Calculated properties

At the rev-vdW-DF2//r2SCAN+rVV10 level, the reaction O-H* + O-Ta(NMe2)4* → (O)2Ta(NMe2)3* + HNMe2 (later ligand exchange; following O-H* + Ta(NMe2)5 → O-Ta(NMe2)4* + HNMe2; the grafted Ta is bonded to one O of the surface) on a-SiO2 with 4.1 OH/nm² (1.45 nm² cell) (remark: not checked against measurements; one patch of a glass that a learned potential made) shows a reaction energy ΔE_r to the isolated products of 0.13 eV, a reaction energy to infinitely separated products (best site among those sampled) of 0.01 eV, an energy of reaction to the adsorbed products (desorption not included) of -0.63 eV and a ΔE_des of the gaseous product of 0.76 eV.
At the r2SCAN on r2SCAN+rVV10 geometries level, the reaction Si-O + HBr → Si-Br + H-O of one molecule with one Si-O bond in fluorinated silicate glass (SiOF) containing 7 at.% F (Si36F8O68 cell) (at one 1.59 Å bond picked as typical, with the attacked Si bonded to 1 F and 3 O, and the leaving O to 2 Si at an angle of 153° to the bond) (remark: the same calculation in r2SCAN+rVV10 missed its lab check on reaction energies; the glass is a bond-switching model; the attacked bond doesn't fully break) shows a reaction energy relative to the gas-phase molecule and the pristine glass (negative = exothermic) of 1.48 eV.
According to RPBE//rev-vdW-DF2, the loss of one H atom from adsorbed PH2 to the Rh(100) surface, leaving PH* and H* (remark: not checked against measurements) has an energy change of the surface reaction, each species adsorbed on its own of -1.34 eV.
At the HSE06-D3(BJ)//r2SCAN+rVV10 level, the etch step (*Ge)(*Si)GeF2 + F2(g) → (*Ge)GeF3 + *SiF (F2 breaking the Ge-Si back bond; once the site has reacted with 1 F2) on (100) surface of Si0.5Ge0.5 in the 2×1 reconstruction with one F at each end of every dimer (at the Ge that starts bonded to F at 1.72, F at 1.78, Si at 2.40 and Ge at 2.43 Å, whose 2.40 Å bond breaks, 1.22 nm² cell) (remark: not checked against measurements; a ligand bridges two atoms, which the equation doesn't show; one random arrangement of the alloy; other bonds change too) shows a product energy relative to the separated reactants of -5.55 eV.
At the RPBE//rev-vdW-DF2 level, SiI2CH3* → SiICH3* + I* on the Sc/Si-terminated ScSi(010) surface (lattice constants c < a < b) (remark: not checked against measurements) shows an energy change of the surface reaction, each species adsorbed on its own of 0.63 eV.
At the r2SCAN+rVV10//rev-vdW-DF2 level, the CH3F* → CH3* + F* step on a θ-CuAl2(101) slab with mixed Al/Cu termination (remark: not checked against measurements) shows an energy change of the surface reaction, each species adsorbed on its own of -2.50 eV.
At the rev-vdW-DF2 on r2SCAN+rVV10 geometries level, the reaction Si-H + H2 → Si-H + H2 of one molecule with one Si-H bond in amorphous hydrogenated silicon-rich nitride (SiN:H) with 13 atomic percent hydrogen (simulation cell Si52N56H16) (lowest found in a search over such bonds) (remark: the same calculation in r2SCAN+rVV10 missed its lab check on reaction energies; the glass is a bond-switching model; an exchange, so it measures only a rearrangement of the glass) shows a reaction energy E_rxn (w.r.t. the isolated molecule and bare glass, by-product outgassed, negative if downhill) of 0.00 eV.
According to optB88-vdW//rev-vdW-DF2, CHCCCC(ads) → CHCCC(ads) + C(ads) on mixed-terminated (Al/Ru) RuAl(110) (remark: not checked against measurements) has an energy change of the surface reaction, each species adsorbed on its own of -0.37 eV.
According to RPBE//rev-vdW-DF2, CH2C(ads) → CHC(ads) + H(ads) on Al-terminated NiAl(100) (remark: not checked against measurements) has an energy change of the surface reaction, each species adsorbed on its own of 0.05 eV.
At the r2SCAN+rVV10//rev-vdW-DF2 level, the surface reaction Ti(CH3)Cl3* + SiI3* → Ti(CH3)Cl2* + SiClI3* on an Si-terminated (021) slab of C49-TiSi2 (axes a < c < b) (remark: this method puts whole depositions too far uphill; an adsorbed state has a lower form, perhaps behind a barrier; the surface itself rearranges; an adsorbate has partly split) shows an energy change of the surface reaction, each species adsorbed on its own of 0.08 eV.
At the rev-vdW-DF2//r2SCAN+rVV10 level, the reaction O-H* + BEt3 → O-BEt2* + C2H6 (first ligand exchange) on α-Al2O3(0001) hydroxylated to 15.3 bridging OH/nm² (1.37 nm² cell) (remark: not checked against measurements; other bonds change too) shows an E(separated products) − E(separated reactants) of -1.20 eV, a ΔE (separated reactants → adsorbed products, before desorption) of -1.46 eV and an energy required to desorb the gaseous product of 0.26 eV.
At the r2SCAN+rVV10 level, the etch step *OH + *OH → *O + H2O(g) (H2O forming from OH and a neighbouring OH; once the site has reacted with 2 HBr) on bare (0001) surface of hexagonal La2O3 (1.20 nm² cell) (remark: not checked against measurements; the initial surface may have a lower form) shows an energy of reaction to form the isolated products of 1.60 eV.
According to rev-vdW-DF2, the reaction MoH2(Cp)* → MoH(Cp)* + H* on Mo/Si-terminated tetragonal MoSi2(110) (remark: this method puts whole depositions too far uphill) has an energy change of the surface reaction, each species adsorbed on its own of -0.13 eV.
At the rev-vdW-DF2//r2SCAN+rVV10 level, the ligand transfer Cl* + Hacac → acac* + HCl, which hands acac to a top Pd atom (originally bonded to 4 Cl) on α-PdCl2(110) (1.55 nm² cell) (remark: not checked against measurements; the product has a lower form) shows an E_rxn, isolated reactants to isolated products of 1.91 eV and an energy change on desorption of the gaseous product of 0.21 eV.
At the rev-vdW-DF2 on r2SCAN+rVV10 geometries level, the reaction Al-O + HBr → Al-Br + H-O of one molecule with one Al-O bond in amorphous Al3O3N (lowest found in a search over such bonds) (remark: the same calculation in r2SCAN+rVV10 missed its lab check on reaction energies; a learned potential made the glass; the search is unsure in glasses with a metal) shows a reaction energy relative to the gas-phase molecule and the pristine glass (negative = exothermic) of 1.19 eV.
At the rev-vdW-DF2 level, *H2O → *OH + *H on Mo(321) predosed with chlorine to 7.2 atoms nm⁻² (1.11 nm² cell) (remark: not checked against measurements) shows an energy change of the surface reaction, each species adsorbed on its own of -1.32 eV.